Computed values

- TiMoAs2 (space group Pmc21): r²SCAN volume 16.7 Å³ per atom
- Ca1 K1 Na1 O4 Si1 (space group I-4): r²SCAN volume 14.5 Å³ per atom